Calculated properties

compound & space group & system & functional & result \\
\hline
GeSn2ZnO4 & Imm2 & at 3 GPa & rev-vdW-DF2 & average volume per atom 15.3 Å³/atom \\
AlLiS₂ & P3m1 & -1.5% (0001) biaxial strain & PET-OMat-S (machine-learned potential) & total energy per atom referenced to zero strain 3.384 meV atom⁻¹; direction-averaged in-plane stress σ_ip (positive for tension) -1.815 GPa \\
N₅Nb₂Ta₂Ti & C2/m & +1% (001) biaxial strain & PBE & density of states within about 0.2 eV of the Fermi energy 0.366 states/eV per atom; total energy per atom referenced to zero strain 3.730 meV atom⁻¹; direction-averaged in-plane stress σ_ip (positive for tension) 5.721 GPa \\
ordered AlSe₀.₅S₀.₅ & P-6m2 & - & PBE+D3(BJ) & average volume per atom 22.8 Å³/atom \\
rhombohedral perovskite GaLaO₃ & - & +2.4% (0001) biaxial strain, out-of-plane dimension fixed & PET-MAD-S 1.6+D3(BJ) (machine-learned potential) & min. optical phonon freq. at Γ (imag. as negative) 68.11 cm⁻¹ \\
ordered Sn₀.₀₆₂₅Si₀.₄₃₇₅Ge₀.₅ & Pm & -2% (100) biaxial strain & PBEsol & d_max from Si to its first coordination shell 2.426 Å; (100) out-of-plane strain 1.371 % \\
InS & - & two-dimensional structure & PBE & orientationally averaged effective hole mass (harmonic average) 0.572 m₀; average in-plane Young's modulus Y_2D 26.64 N/m \\
ordered PbHf₀.₅Ti₀.₅O₃ & Pmm2 & - & PBEsol & mass per unit volume 9.189 g/cm3; avg. NN distance r_NN 2.041 Å; lattice parameter a 4.015 Å; b-axis length 7.935 Å; lattice parameter c 4.179 Å \\